Computed values

a collision-limit estimate on CCSD(T)//PBE0-D3(BJ) gives the gas-phase reaction Ti(SiH3)4 → Ti(SiH3)3 + SiH3 (remark: not checked against measurements; a species has a lower, rearranged form) a log10 k_∞ (s⁻¹), upper bound, 200 °C of -1.0, a log10 k_∞ (s⁻¹), upper bound, 300 °C of 2.4 and a log10 k_∞ (s⁻¹), upper bound, 400 °C of 4.8.
RPBE//rev-vdW-DF2 gives the decomposition SiCl2N(CH3)2* → SiClN(CH3)2* + Cl* over MnP-structured RhSi (011), Si termination, axes b < a < c a forward activation barrier from the adsorbed reactant of 0.26 eV.
r2SCAN with HSE06 band edges gives interstitial Au (Au_i) in monoclinic HfO2 (P2_1/c) (growth conditions chosen to minimise the dopant's formation energy, Au chemical potential 0 eV referenced to the element) (remark: a lower state may be missing; not checked against measurements) a formation energy E_f of the defect with charge +2 for a Fermi level at the top of the valence band of 0.93 eV, a formation energy E_f of the defect with charge +1 for a Fermi level at the top of the valence band of 3.01 eV, a formation energy E_f of the defect with charge 0 for a Fermi level at the top of the valence band of 6.87 eV, a formation energy E_f of the defect with charge -1 for a Fermi level at the top of the valence band of 10.36 eV and an E_form (E_F at midgap) of 5.85 eV.
PBE0-D3(BJ) gives the gas-phase reaction SnMe3(NEt2) → SnHMe3 + EtN=CHMe (remark: not checked against measurements) a reaction enthalpy at 298 K of 76.5 kJ mol⁻¹ and an entropy change of the reaction at 298 K and 1 bar of 177 J/(mol K).
r2SCAN predicts that the antiphase domain boundary on (112) in AlN (F-43m) (rigidly shifted along the boundary plane from the ideal structure, averaged over two inequivalent boundaries) has a normal displacement across the fault (positive for expansion) of 0.212 Å.
r2SCAN+rVV10 gives the band of the O-C stretch of CH3 bonded to O (mixed with the bend of OH bonded to Si; skeletal bend at Si bonded to C and three O; 2 modes per cell) at the reacting site after the step O-H* + Si(nPr)(OMe)3 → O-Si(nPr)(OMe)2* + MeOH on a-SiO2 terminated by OH at an areal density of 4.1 nm⁻² (1.5 nm² surface cell) (remark: one small patch, and a learned potential made the glass; the product may have lower forms) a bond length averaged over the stretching bonds of 1.437 Å, a Cartesian spring constant between the bonded atoms along the internuclear axis of 19.6 eV/Å² and a contribution of the assigned motion to the band of 27 %.
rev-vdW-DF2 gives the reaction WO2Cl2* + SiH3* → WO2Cl* + SiH3Cl* on the Si-terminated tetragonal WSi2(112) surface a breaking W-Cl bond distance at the TS of 2.64 Å, a Cl-Si bond length in the transition state (forming bond) of 2.47 Å, a magnitude of the TS imaginary frequency with the slab atoms held fixed of 166 1/cm, a net atomic Bader charges summed over the adsorbate in the transition state of -1.62 e and a zero-point energy correction to the forward activation energy of 0.00 eV.
ωB97X-D3(BJ) gives gaseous W(OH)2⁺ (quartet, cation of: dihydroxotungsten) a W–O distance (center to ligand) of 1.805 Å and an O–W–O angle of 180 degrees.
rev-vdW-DF2 predicts that AlCpI adsorbed on Al/Co-terminated CoAl(110) (remark: this method missed its lab check) has an energy of formation from Al(s), CH4(g), HI(g) and H2(g) of 1.85 eV.
ωB97M-V/C-PCM//B3LYP-D4 gives the aqueous cleavage of the Ge-H bond of GeH(GeH3)(OH)-H (a cluster model of germanium) by F⁻ (3 further explicit waters, etchant at 1 mol/L, an alternative to the lowest path found, associative path) (remark: this method missed its lab check; ωB97M-V's barriers for Ge and SiGe are far above those from measured etch rates) an activation free energy at 25 °C (largest rise from the reactants or any earlier minimum) of 141.2 kJ mol⁻¹.
HSE06 gives interstitial F in zinc-blende SiGe (F-43m) (an ordered alloy, charge 0, spin 1/2, about Cs symmetry, nucleus: Si with 4 Ge at 2.40 to 2.41 Å, 5.99 Å from the atom with the most spin, mean of 6 alike) (remark: this charge is never the stable one; the isotropic part lacks core polarization) a Fermi-contact hyperfine coupling a for silicon-29 of -11.0 MHz and an A_dip(²⁹Si) (A∥ = A_iso + 2A_dip) of -0.53 MHz.
r2SCAN gives a substitutional chlorine impurity (Cl_O) in an amorphous oxide of In and Zn in the atomic ratio 1:3 (4-fold O site, pre-defect Zn–O distances 1.92/1.96/1.99/2.02 Å) (remark: a learned potential made the glass; not checked against measurements; one site in one model; includes a lasting rearrangement of the glass) an O-vacancy filling reaction energy vs. ½Cl2 (q_empty = 0, q_filled = +1, E_F at CBM, favorable below zero) of -2.99 eV and an O-vacancy filling reaction energy vs. ½Cl2 (q_empty = +2, q_filled = +1, E_F at CBM, favorable below zero) of -1.89 eV.
ωB97X-D3(BJ) gives gaseous SnMe3(CF3) (name: trimethyl(trifluoromethyl)tin) a zero-point vibrational energy of 3.330 eV.
r2SCAN gives a Zn atom (bonded to 4 O; 3.41 Å from the defect) at an O vacancy holding one H (charge -1; as H on metal; the missing O was bonded to 2 Ga and 2 Zn; nearest metals Ga at 1.1 Å, Ga at 1.7 Å, Zn at 2.5 Å, Ga at 3.2 Å and Zn at 3.4 Å) in amorphous Ga-Zn mixed oxide with a molar Ga-to-Zn ratio of 2:1 (remark: such values missed their lab check; a learned potential made the glass; metals trap two of the electrons, and in HSE06 such forms are almost never as stable as charge +1; includes a lasting rearrangement of the glass) a zinc-67 quadrupolar coupling C_Q of -29.9 MHz and a quadrupolar asymmetry of 0.36.
ωB97M-V without VV10//ωB97X-D3(BJ) gives gaseous GeH2(PMe3) (name: dihydrido(trimethylphosphine)germanium) a net dipole moment of 5.20 D.
transition-state theory on rev-vdW-DF2//r2SCAN+rVV10 predicts that the etch step (*Si)SiF3 + *Ge-F → *Si + *Ge + SiF4(g) (SiF4 leaving, with a neighbour's F; once the site has reacted with 2 F2; Ge in place of one of the site's Si neighbours) on Si(100)-(2×1):F with one F on each dimer atom (1.18 nm² supercell) (remark: r2SCAN+rVV10 missed its lab check on barriers) has a log10 k for crossing the barrier at 25 °C (k in s⁻¹) of 2.2, a log10 k for crossing the barrier at 250 °C (k in s⁻¹) of 6.9 and a log10 k for crossing the barrier at 600 °C (k in s⁻¹) of 9.4.